Computed values

NiGeO3 (R-3), (0001) surface, 4.5 Å film by vdW-DF-cx → net moment 0.40 μB/atom
TaW3Mo8 (Immm), (001) surface, 14.2 Å film by MS-B86bl → work function 3.76 eV